First-principles data

YAlIn2N4 (R-3m, #166) / PET-OMAD-S+D3(BJ) (machine-learned potential) (remark: doubtful: the cell and its end members may not have kept one structure) / mixing enthalpy with respect to R-3m YIn3N4 and R-3m YAl3N4 71.65 meV per atom
ordered YAl2.5In0.5N4 (R-3m, #166) / PET-OMAD-S+D3(BJ) (machine-learned potential) (remark: doubtful: the cell and its end members may not have kept one structure) / mixing enthalpy with respect to R-3m YIn3N4 and R-3m YAl3N4 34.30 meV per atom